First-principles data

formula, symmetry, system, method, result
ordered PbS0.25Se0.5Te0.25, "P4/mmm, No. 123", -, GGA-PBEsol, compression modulus 52 GPa
Nb3ZrMg4N8, "R-3m, No. 166", "neutral nitrogen self-interstitial, 32-atom supercell, elemental reference states", GGA-PBEsol, defect formation energy 3.1 eV
La4SnSe3, I4/mmm, "(100) surface, 15.4 Å film", vdW-DF-C09, work function Φ 2.7 eV
ordered Ga0.5Al1.5NAs, "Pm, No. 6", "silicon on the aluminum site (site 1 of 3), 1-in-12 replacement", GGA-PBEsol, DOS within ~0.4 eV of E_F 0.093 states/eV per atom